We ran DFT (r2SCAN) on rhombohedral LiCa3OsO6 in #167 and found that its enthalpy of formation is -2.52 eV atom⁻¹.
We ran hybrid DFT (HSE06) on monoclinic SiPN3 in #4 and found that its enthalpy of formation is -0.73 eV atom⁻¹.
We ran DFT (r2SCAN) on orthorhombic ZnPt3O6 in #65 and found that its enthalpy of formation is -0.85 eV atom⁻¹.
When Hf2AlC MAX phase is calculated with r2SCAN+rVV10, the enthalpy of formation is -0.79 eV atom⁻¹.
When hexagonal U2Co3Si in #194 is calculated with DFT (r2SCAN), the enthalpy of formation is -0.39 eV atom⁻¹.
When cubic Zr4Co2N in #227 is calculated with DFT (PBEsol), the enthalpy of formation is -0.79 eV atom⁻¹.
When triclinic Cu3Zn(P2O7)2 in #1 is calculated with r2SCAN+U, the enthalpy of formation is -2.01 eV atom⁻¹.
We ran DFT (r2SCAN) on orthorhombic Sc3AgO in #74 and found that its enthalpy of formation is -1.48 eV atom⁻¹.